scalar-relativistic r2SCAN predicts that an isolated pair of neutral La and Re atoms (lowest electronic state found, classical scattering by the repulsive part of the potential, Re striking La at rest, by laboratory energy) (remark: not checked against measurements) has a nuclear stopping cross section per target atom at a projectile energy of 234 eV of 615 eV Å², a nuclear stopping cross section per target atom at a projectile energy of 702 eV of 1270 eV Å², a nuclear stopping cross section per target atom at a projectile energy of 2341 eV of 2510 eV Å² and a nuclear stopping cross section per target atom at a projectile energy of 7022 eV of 4260 eV Å².